Simulation summary

## amorphous Ga-Zn oxide (Ga:Zn = 1:2), hydroxyl's O at interstitial H (charge +1)
LAK ΔSCF on r²SCAN geometries results
remark: a learned potential made the glass; most sites include a lasting rearrangement of the glass
1σ scatter in ΔEB(O 1s) over 27 sites: 0.47 eV